formula & space group & theory & result & measured \\
\hline
LiCaBi & F-43m & r²SCAN & density 4.51 g/cm³; energy above competing phases 106 meV/atom; cohesive energy 2.84 eV/atom & - \\
RuMn$_3$Cu$_3$CaO$_{12}$ & R$\bar{3}$, No. 148 & r²SCAN & density 6.01 g/cm³; energy above competing phases 16 meV/atom; cohesive energy 4.86 eV/atom; states at Fermi level 0.28 per eV per atom & - \\
BeFeSi & I4mm, No. 107 & r²SCAN & density 5.40 g/cm³; cohesive energy 4.63 eV/atom & BeFeSi (Γ): density = 5.13 g/cm³ \\
CsBeHBr2 & P212121 & r²SCAN+rVV10 & density 3.70 g/cm³; energy above competing phases 30 meV/atom; cohesive energy 3.22 eV/atom & - \\
FeBi$_2$NaS$_5$ & Cccm, No. 66 & r²SCAN & density 5.01 g/cm³; energy above competing phases 84 meV/atom; cohesive energy 3.36 eV/atom & - \\
Mn2ReO6 & P-31m & r²SCAN & density 7.31 g/cm³; cohesive energy 5.33 eV/atom; states at Fermi level 0.33 per eV per atom & - \\
cubic perovskite MgAgF$_3$ & - & r²SCAN & density 5.25 g/cm³; energy above competing phases 15 meV/atom; cohesive energy 4.20 eV/atom & - \\
Ca2MnNi3 & R-3m & r²SCAN & density 5.29 g/cm³; energy above competing phases 75 meV/atom; cohesive energy 3.66 eV/atom; states at Fermi level 0.45 per eV per atom & - \\
Rh$_3$La$_4$Te$_4$ & Imm2, No. 44 & GGA-PBE & density 7.74 g/cm³; energy above competing phases 19 meV/atom; cohesive energy 5.18 eV/atom; states at Fermi level 0.87 per eV per atom & - \\
Bi$_2$AgCsFr$_4$ & R$\bar{3}$m, No. 166 & r²SCAN+rVV10 & density 6.64 g/cm³; energy above competing phases 1 meV/atom & - \\
LuOCl & R$\bar{3}$m, No. 166 & r²SCAN+D4 & density 6.83 g/cm³; energy above competing phases -98 meV/atom & - \\
GdGa2 & I41/amd & r²SCAN & density 7.72 g/cm³; energy above competing phases 14 meV/atom; cohesive energy 3.96 eV/atom; states at Fermi level 0.51 per eV per atom & - \\
Tl$_4$SmLi$_3$ & Pmma, No. 51 & r²SCAN & density 8.98 g/cm³; energy above competing phases 20 meV/atom; states at Fermi level 0.35 per eV per atom & - \\
Sn$_2$Mn$_4$Th & P4$_2$/mnm, No. 136 & r²SCAN & density 7.98 g/cm³; cohesive energy 3.86 eV/atom; states at Fermi level 0.63 per eV per atom & - \\
Tl2CdO2 & P-3m1 & r²SCAN+rVV10 & density 10.00 g/cm³; cohesive energy 3.27 eV/atom & - \\
SnZr$_2$N & P6$_3$/mmc, No. 194 & r²SCAN & density 7.57 g/cm³; energy above competing phases 48 meV/atom; cohesive energy 6.08 eV/atom; states at Fermi level 0.42 per eV per atom & - \\